Simulation summary

rhombohedral TaW2N3 (No. 155); PET-OMAD-S (machine-learned potential); Voigt–Reuss–Hill shear modulus: 157.2 GPa; Hill-averaged Young's modulus: 410.3 GPa; highest zone-center phonon frequency of the computed cell: 526.1 1/cm; energy of mixing ΔE_mix (reference states: WN and TaN, both in space group P-6m2): -31.38 meV atom⁻¹; VRH Poisson's ratio: 0.305; polycrystalline longitudinal sound velocity: 5.938 km/s
trigonal CsLiHgF6 (No. 149); LDA (remark: without LO-TO splitting); highest Γ-point phonon frequency: 448 1/cm